Calculated properties

Calculations on BeZrI6 (beryllium zirconium iodide) (space group Cm, #8) with r²SCAN yield a net spin moment of 0.00 μ_B/atom.
Calculations on CdTi4(AsO4)6 (space group R-3, #148) with r²SCAN yield a net spin moment of 0.00 μ_B/atom.
With r²SCAN, we obtain for W2SiSe6 (space group Aem2, #39) a net spin moment of 0.00 μ_B/atom.
Calculations on In3SeS2 (space group Cmcm) with r²SCAN+rVV10 yield a net spin moment of 0.00 μ_B/atom.
With r²SCAN+rVV10, we obtain for Cs2ZrSnTe4 (space group P2/c) a net spin moment of 0.00 μ_B/atom.
With r²SCAN, we obtain for WRe5Ga6Si6 (tungsten rhenium gallium silicide) (space group Pmm2, #25) a net spin moment of 0.00 μ_B/atom.
Calculations on Sc3Zr6C8 (scandium zirconium carbide) (space group P-3m1, #164) with r²SCAN yield a net spin moment of 0.00 μ_B/atom.
With r²SCAN, we obtain for PdAl2 intermetallic (space group I4/mmm, #139) a net spin moment of 0.00 μ_B/atom.